At the r²SCAN+rVV10 level, CaSe3Sr2 [No. 164] shows a nearest-neighbour Ca–Se distance of 3.00 angstrom and a nearest-neighbour Sr–Se distance of 3.10 angstrom.
At the r²SCAN + spin-orbit coupling level, Cr2IrRu5 [No. 38] shows a magnetocrystalline anisotropy constant of 2.09 MJ/m³, an anisotropy energy E_ani of 0.70 meV per magnetic atom and a spin magnetization μ₀M of 0.18 T.
According to r2SCAN, CN2O2Yb2 [No. 164] has an in-plane (ab) electron effective mass of 33 m₀ and an electron effective mass along the c axis of 48 m₀.
At the r²SCAN+rVV10 level, V2PTe2 [R-3m] shows a modulus of the V atomic spin moment with SO coupling of 1.35 μ_B.